DFT results

Crystal  Symmetry  Functional  Mean distance from the Sn site to its 4 nearest neighbours [Å]
ordered Si0.5Sn0.5  Cm  GGA-PBE  2.708